Simulation summary

Formula	Symmetry	Case	Method	Remark	Result
monoclinic Sc5ZrRu6	#12	substitutional titanium impurity at the scandium site (TiSc) (site 3 of 3), 1 of 10 replaced	DFT-HSE06	-	substitution energy E_sub -0.50 eV
monoclinic MgCoGa2 (010)	#14	d_slab = 3.6 Å	DFT-PBEsol	doubtful: the average over energy may be far from the value at the Fermi level itself, and can even change the other way	DOS within ~0.2 eV of EF 0.434 states/eV per atom
orthorhombic germanium dioxide (GeO2)	#62	(100) surface plane, d_slab = 9.7 Å	DFT-HSE06	-	EA 3.57 eV
monoclinic Ir3Cu4Al3 (100)	#10	d_slab = 11.3 Å	DFT-r2SCAN	-	γ_surf 1.92 J/m²
trigonal cesium nonachlorodibismuthate (Cs3Bi2Cl9)	#150	substitutional lead impurity at the bismuth site (PbBi), 1 of 4 replaced	DFT-PBEsol	-	a-axis length 7.581 Å; lattice parameter c 9.388 Å; average distance from the dopant site to its 6 nearest neighbors 2.699 Å; change in average atomic volume -1.190 %
MnFe2Ge	Fm-3m	(110) surface, 4.0 Å film	r2SCAN+SOC	-	work function 4.31 eV
monoclinic Cs2PaF7 (001)	#15	d_slab = 10.4 Å	HISS	-	calculated energy gap 7.39 eV
La6Mn2InGaS14	P3	-	MACE-MPA-0 (machine-learned potential)	not the ground state	atomic volume 23.7 Å³ per atom
monoclinic Ga6NP3As2	#6	substitutional mercury impurity at the gallium site (HgGa) (site 5 of 6), 1 of 12 replaced	r2SCAN+D3(BJ)	-	substitution energy E_sub 1.40 eV
KCoCl3	-	(10-10) film, thickness: approx. 12 Å, indexing: ordered cell	PBEsol+DMFT	-	maximum dynamically screened moment of a d shell in the paramagnetic state 2.850 μ_B; largest instantaneous d-shell moment m_inst 2.877 μ_B
rhombohedral lithium indium diselenide (LiInSe2)	#166	(10-10) surface plane, d_slab = 6.7 Å	DFT-r2SCAN	-	ionization potential 6.02 eV
W3SiO8	Immm	-	DFT-r2SCAN	-	atomic volume 10.2 Å³ per atom
monoclinic Ni3AgSn2Bi (010)	#8	d_slab = 6.3 Å	DFT (LDA)	-	DOS within ~0.2 eV of EF 0.705 states/eV per atom
monoclinic NbCrB8	#12	-	PET-OMat-S (machine-learned potential)	-	E_form -0.11 eV atom⁻¹
triclinic Hf2Zr2C3	#2	neutral zirconium on the hafnium site (ZrHf), 28 atoms per supercell	DFT-r2SCAN	-	mean outward NN displacement Δr around the defect 0.018 Å; largest host-atom relaxation distance 0.020 Å
tetragonal Ru3RhAl4 (110)	#123	d_slab = 4.2 Å	r2SCAN+SOC	-	work function 4.76 eV
hexagonal Mg3RhAl3Si2 (10-10)	#189	d_slab = 11.6 Å	PBEsol+DMFT	-	maximum dynamically screened moment of a d shell in the paramagnetic state 0.000 μ_B; largest instantaneous d-shell moment m_inst 1.032 μ_B; mass enhancement m*/m 1.005
trigonal CoCu3In6	#156	neutral native cobalt interstitial (Co_i), 30-atom simulation cell, with respect to the elemental phases	DFT-r2SCAN	-	formation enthalpy 0.98 eV
orthorhombic Pt3AuB4	#21	-	DFT-PBEsol	doubtful: the cell and its end members may not have kept one structure	excess enthalpy over a mechanical mixture of I4/mmm PtB and I4/mmm AuB 38.76 meV/atom
orthorhombic Hf3TiAu4	#42	-	DFT-r2SCAN	-	bulk modulus 152 GPa
trigonal W2CrS4Se2	#156	neutral selenium on the tungsten site (SeW) (site 2 of 2), 36 atoms per supercell	PBEsol+DMFT	-	maximum dynamically screened moment of a d shell in the paramagnetic state 0.105 μ_B; largest instantaneous d-shell moment m_inst 2.055 μ_B
cubic UNi4Zn	#216	substitutional copper impurity at the nickel site (CuNi), 1 of 16 replaced	DFT-r2SCAN	-	substitution energy E_sub 0.52 eV
MnCo3Ga4	P4/mmm	(110) surface, 7.9 Å film	DFT-HSE06	-	DOS within ~0.2 eV of EF 0.194 states/eV per atom; spin polarisation near the Fermi level 10.37 %; largest local magnetic moment (spin contribution) 4.022 μ_B
monoclinic Ir2Co (100)	#12	d_slab = 14.0 Å	r2SCAN+rVV10	doubtful: it includes the strain energy of another functional's geometry	γ_surf 3.42 J/m²
rhombohedral Sc2SbS (10-10)	#166	d_slab = 9.9 Å	DFT-PBEsol	-	work function 3.91 eV
rhombohedral Ge3Si	#160	substitutional indium impurity at the germanium site (InGe) (site 4 of 12), 1 of 36 replaced	DFT-HSE06	doubtful: it includes the strain energy of another functional's geometry	substitution energy E_sub 1.14 eV
Rb2PdBr4Cl2	I4/mmm	-	rev-vdW-DF2	doubtful	harmonic mean of the directional hole effective masses 1.145 m_e
Co2Al3	R-3m	-	DFT-HSE06	-	net magnetic moment μ 0.65 μ_B/atom
rhombohedral Sr3Sc4O9	#146	substitutional yttrium impurity at the strontium site (YSr) (site 3 of 3), 1 of 6 replaced	DFT (LDA)	-	total spin magnetic moment of the cell 1 μ_B; largest local magnetic moment (spin contribution) 0.192 μ_B
Hf3Zr2SSe9	P3m1	Bi substituting for Se (site 1 of 9), 1 in 36	optPBE-vdW	doubtful: it includes the strain energy of another functional's geometry	substitution energy E_sub 2.51 eV
triclinic Sn8Ge2S9Se	#1	-	DFT-PBEsol	-	a-axis length 4.011 Å; unit cell dimension b 7.004 Å; lattice parameter c 16.58 Å
monoclinic IrAg2Zn5	#12	neutral vacant silver site (VAg), 32 atoms per supercell	DFT-HSE06	-	DOS within ~0.4 eV of EF 0.249 states/eV per atom